Computed values

| Compound | System | Method | Remark | Frozen-atom removal energy (to take neutral Si far away with every atom frozen) [eV] |
|---|---|---|---|---|
| Si(111), with one CH3 on each top Si atom | recoil ejection of Si from the surface, kick along the outward normal to the Si atom, which has 4 Si-Si bonds to the surface and lies 3.09 Å below the highest atom, 1.15 nm² cell at 0 K | PBEsol on r2SCAN geometries | the same calculation in r2SCAN missed its lab check on differences between elements' cohesive energies | 9.19 |